Calculated properties

Al2O3(1-102) (α phase, hydroxylated, terminal OH: 4.1 nm⁻², bridging OH: 4.1 nm⁻²), surface O atom (bonded to H and 3 Al; donating an H bond to O; 1.4 Å below the adsorbate-free surface's top heavy atom) beside reacted acetylacetone (enol) (split into C5H7O2 (on Al) and H (on O)), θ = 0.82 nm⁻²
functional: HSE06 ΔSCF on r2SCAN+rVV10 geometries
remark: other products may be lower
EB(O 1s) (adsorbate-free surface E_vac = 0, calibrated to one experimental line): 537.11 eV
O 1s binding energy shift relative to the substrate peak: 1.35 eV

hydroxylated monoclinic HfO2(-111), with 2.3 terminal OH, 2.3 bridging OH and 2.3 H2O per nm², surface O atom (bonded to H and 3 Hf; donating an H bond to O; 1.4 Å below the adsorbate-free surface's top heavy atom) beside reacted hexafluoroacetylacetone (enol) (split into C5HF6O2 (on Hf) and H (on O)), coverage 0.76 per nm²
functional: PBEsol ΔSCF on r2SCAN+rVV10 geometries
remark: its lab check passed, but had no case like this; other products may be lower
EB(O 1s) (adsorbate-free surface E_vac = 0, calibrated to one experimental line): 536.37 eV
O 1s binding energy shift relative to the substrate peak: 1.49 eV

bare anatase TiO2(101), surface O atom (bonded to 3 Ti, and to Zr of the adsorbate; 0.8 Å below the adsorbate-free surface's top heavy atom) beside intact adsorbed ZrCl4, coverage 0.86 per nm²
functional: PBEsol ΔSCF on r2SCAN+rVV10 geometries
remark: its lab check passed, but had no case like this
EB(O 1s) (adsorbate-free surface E_vac = 0, calibrated to one experimental line): 535.78 eV
O 1s binding energy shift relative to the substrate peak: 0.11 eV

stack of HfO2 (monoclinic, (010) orientation) between TiN(001) electrodes with its oxygen content raised by 7.5 atoms/nm², O atom (bonded to 1 Al at 1.83 Å and 2 Hf at 2.02 to 2.19 Å; bonded to the added Al; 1.9 Å into the monoclinic HfO2(010) from the electrode's outer plane) at Al on Ti's site (in the electrode's outer plane) in a stack
functional: LAK ΔSCF on r2SCAN geometries
remark: atoms' shifts narrowly missed their lab check; one small model of the interface; the oxide's binding energies are probably too high
Fermi-level-referenced O 1s binding energy (calibrated with one measured line): 530.16 eV